Crystal & Space group & Theory & Magnetization M [μ_B/atom] \\
\hline
BaSc$_{2}$Si$_{2}$O$_{8}$ & R-3 & r²SCAN & 0.00 \\
NaMoSi$_{2}$O$_{6}$ & C2/c & r²SCAN & 0.30 \\